First-principles data

* bare Ru(0001) as against amorphous TiO₂ with 4.1 × 10¹⁴ OH/cm², initial uptake of bis(ethylcyclopentadienyl)ruthenium after the inhibitor acetic acid (100 Pa; a layer with a one-molecule gap in each cell wherever it stays), P_prec = 10 Pa: transition-state theory on rev-vdW-DF2//r2SCAN+rVV10 (no better than guessing on published processes) (remark: this method missed its lab check on sticking probabilities; first steps on ideal surfaces, not a film's selectivity; one patch of a glass that a learned potential made; this approach missed its lab check on selectivity; uptake on Ru(0001) is rough; uptake on TiO2 is rough) log10 of the uptake rate on Ru(0001) over that on TiO2 (150 °C) 7.6, log10 of the uptake rate on Ru(0001) over that on TiO2 (250 °C) 6.6, log10 of the uptake rate on Ru(0001) over that on TiO2 (350 °C) 5.3